Calculated properties

binary-encounter-Bethe (BEB) theory on Hartree-Fock orbitals with an ωB97M-V threshold gives gaseous ReOF3 (name: trifluorooxorhenium) (remark: not checked against measurements; Hartree-Fock's electronic state may differ from DFT's) a maximum total ionisation cross section by electron impact of 7.62 Å² and an electron impact energy at maximum σ_ion of 116 eV.

binary-encounter-Bethe (BEB) theory on Hartree-Fock orbitals with an ωB97M-V threshold predicts that gaseous AlH(NH2) (name: amidohydridoaluminium) (remark: not checked against measurements) has a maximum total ionisation cross section by electron impact of 6.50 Å² and an electron impact energy at maximum σ_ion of 60 eV.

binary-encounter-Bethe (BEB) theory on Hartree-Fock orbitals with an ωB97M-V threshold gives gaseous La(iPrCp)3 (name: tris(isopropylcyclopentadienyl)lanthanum) (remark: not checked against measurements; its ionization threshold is unsure; Hartree-Fock's electronic state may differ from DFT's) a maximum total ionisation cross section by electron impact of 60.3 Å² and an electron impact energy at maximum σ_ion of 74 eV.

binary-encounter-Bethe (BEB) theory on Hartree-Fock orbitals with an ωB97M-V threshold predicts that gaseous WBr4 (name: tungsten tetrabromide) (remark: not checked against measurements; Hartree-Fock's electronic state may differ from DFT's) has a maximum total ionisation cross section by electron impact of 19.4 Å² and an electron impact energy at maximum σ_ion of 64 eV.